Q: What does HISS give for a-In-Ga-O (In:Ga = 1:1) containing an O_i defect (site whose relaxed q = 0 state is a peroxy group, bonds in Å: first O to Ga 1.91 and In 2.38, second O to In 2.12 and 2.13) (remark: a learned potential made the glass; not checked against measurements, and a related check on crystals missed; one site in one model)?
A: The Ec − ε(−2/0) is 1.07 eV and the ε(−2/0) − Ev is 2.44 eV.